First-principles data

With r²SCAN ΔSCF, we obtain for an In atom (with a share of the trapped electrons; neighbours O at 2.13, 2.13, 2.15 and 2.34 Å; nearest metal In at 2.92 Å; 5.3 Å from the defect) at interstitial H (charge -1; as a hydroxyl; nearest metals Zn at 2.4 Å, Ga at 2.6 Å, In at 2.6 Å, In at 2.9 Å and Zn at 3.2 Å) in amorphous-phase InGaZnO4 (remark: not checked against measurements; a learned potential made the glass; it may ionize in a larger cell; metals trap two of the electrons, and in HSE06 such forms are almost never as stable as charge +1; includes a lasting rearrangement of the glass; without the cell's charged background, about 0.2 eV higher per unit of positive charge) an indium 3d core-level binding energy minus its mean value in the film without defects of -0.22 eV.